Simulation summary

PBE+D3 predicts that Ba2Sr4PbSnO2 (P-4m2) has an energy of mixing from Sr6PbSnO2 and Ba6PbSnO2 in the P4/mmm structure of 26.82 meV/atom.